Simulation summary

compound, system, theory, remark, ⁶⁷Zn quadrupole coupling C_Q (eQV_zz/h) [MHz], EFG asymmetry parameter η
low-density non-crystalline InGaZnO4 (mass density 5.53 g/cm³), "Zn atom (bonded to 5 O; to 4 O without the defect; 3.52 Å from the defect) at interstitial H (charge +1; as a hydroxyl; nearest metals Zn at 2.5 Å, Ga at 2.5 Å, Zn at 2.5 Å, Ga at 2.7 Å and Zn at 3.0 Å)", r2SCAN, such values missed their lab check; a learned potential made the glass, -14.4, 0.47
amorphous In-Ga-Zn oxide (In:Ga:Zn = 1:1:4), "Zn atom (bonded to 4 O; 2.46 Å from the defect) at interstitial H (charge -1; as H on metal; nearest metals Ga at 1.5 Å, In at 2.3 Å, Zn at 2.5 Å, Zn at 2.5 Å and Zn at 3.1 Å)", r2SCAN, such values missed their lab check; a learned potential made the glass; usually not the lowest form at this charge; includes a lasting rearrangement of the glass, 27.6, 0.46
amorphous In-Ga-Zn oxide (In:Ga:Zn = 1:1:2), "Zn atom (bonded to 4 O; 3.34 Å from the defect) at an O vacancy (charge +2; the missing O was bonded to 2 In and 2 Zn; nearest metals Zn at 2.1 Å, In at 2.1 Å, In at 2.5 Å, Zn at 2.7 Å and Zn at 3.3 Å)", r2SCAN, such values missed their lab check; a learned potential made the glass, -25.9, 0.44
amorphous In-Zn oxide (In:Zn = 1:3), "Zn atom (bonded to 5 O at 1.99 to 2.16 Å), defect-free, quenched sample 4", r2SCAN, "such values missed their lab check; a learned potential made the glass; the sign means little, as η is near 1", 15.3, 0.98